Ca2FeF6 (No. 64)
functional: PBE+U
largest local spin magnetic moment μ_spin: 3.790 Bohr magnetons

LuFe2SiC (No. 63)
functional: PBE
largest local spin magnetic moment μ_spin: 0.000 Bohr magnetons

Cr4OS3Cl4 (No. 25)
functional: HSEsol
largest local spin magnetic moment μ_spin: 3.111 Bohr magnetons

K3CoZn2F9 (No. 12)
functional: r²SCAN
largest local spin magnetic moment μ_spin: 2.760 Bohr magnetons